r2SCAN+rVV10 run on CF3 on α-cristobalite SiO2(101) with 2.4 trimethylsiloxy and 2.4 OH groups per nm², coverage 0.61 per nm², intact (remark: not checked against measurements; one of several forms of this termination; at best metastable, as a reacted form is lower in r2SCAN+rVV10) finished: adsorption energy (negative if bound) = -0.32 eV
DFT-r2SCAN run on InGaZnO4 in the amorphous phase, O atom (bonded to 1 In, 1 Ga and 1 Zn; to 1 In, 1 Ga and 2 Zn without the defect; 3.52 Å from the defect) at an O vacancy holding one H (charge -1; as H on metal; the missing O was bonded to 2 Ga and 1 Zn; nearest metals Ga at 1.6 Å, Zn at 1.6 Å, Ga at 1.9 Å, Zn at 3.6 Å and Ga at 3.8 Å) (remark: such values missed their lab check; a learned potential made the glass; metals trap two of the electrons, and in HSE06 such forms are almost never as stable as charge +1; includes a lasting rearrangement of the glass) finished: C_Q(¹⁷O) = 3.92 MHz, electric field gradient asymmetry parameter = 0.31